Calculated properties

* Rh (R-3m), (0001) slab, 13.1 Å film: PBEsol E_surf 2.34 J m-2